First-principles data

(111) face of bare nickel, ordered monolayer of the alkyne C8H6 (R-C≡CH → RCC* + ½ H2, R = phenyl) by optB88-vdW on rev-vdW-DF2 geometries (remark: this kind of calculation missed its lab check) -> grafting density giving the lowest per-molecule energy (of 3.21, 3.85 and 4.81) 3.85 molecules/nm²
bare Pt(111), ordered monolayer of the alkyne C10H18 (R-C≡CH → RCC* + ½ H2, R = octyl) by rev-vdW-DF2 (remark: this kind of calculation missed its lab check) -> grafting density giving the lowest per-molecule energy (of 3.75, 4.28 and 5) 3.75 molecules/nm²